formula; symmetry; system; lab value; method; remark; result
SnSi₄C₅; I4̄m2; -; -; TASK; -; calculated minimum direct band gap 1.858 eV
HfO₂; Pmn2₁; strained +1.12% in shear between [100] and [010]; unstrained HfO2 (monoclinic, P21/c): band gap 5.8 eV; evGW0@PBEsol; -; calculated E_gap 5.81 eV
CsYIn₂I₆; R3; -; -; r2SCAN; -; mean atomic volume 49.7 Å³ per atom
GaBNSb; P3m1; +3.6% (0001) biaxial strain; -; WC; -; DOS within ~0.2 eV of E_F 0.149 states/eV per atom
P2O2Te; I4/mmm; -; -; RPA@r2SCAN; -; heat of formation -0.07 eV atom⁻¹
Zn₃Sc₂Os; P4/mmm; -; -; vdW-DF3-opt1; doubtful; DOS within ~0.2 eV of E_F 0.364 states/eV per atom
HfCr₂SiC₄; P3m1; -; -; RPA@r2SCAN; -; heat of formation 0.24 eV atom⁻¹
WMoSi2C4; P3m1; +1% uniaxial strain along [0001]; -; HISS; -; "DOS within ~0.2 eV of E_F 0.223 states/eV per atom; E_strained − E_unstrained 1.733 meV per atom; stress along the uniaxial loading direction (positive for tension) 5.020 GPa"